First-principles data

MgTi$_{3}$V$_{5}$O$_{16}$ (P1, #1) / r2SCAN+U / minimum V–O interatomic distance: 1.68 angstrom / minimum Ti–O interatomic distance: 1.82 angstrom / minimum Mg–O interatomic distance: 2.00 angstrom
Zn$_{2}$InTeO$_{6}$ (C2/c, #15) / r²SCAN / minimum Zn–O interatomic distance: 1.94 angstrom / minimum Te–O interatomic distance: 1.95 angstrom / minimum In–O interatomic distance: 2.15 angstrom
Mg$_{5}$Ga (Cmmm, #65) / r²SCAN / minimum Mg–Ga interatomic distance: 3.03 angstrom / shortest Mg–Mg distance: 3.03 angstrom
As$_{2}$O$_{3}$ (P4$_{2}$/n, #86) / r2SCAN+rVV10 / minimum As–O interatomic distance: 1.79 angstrom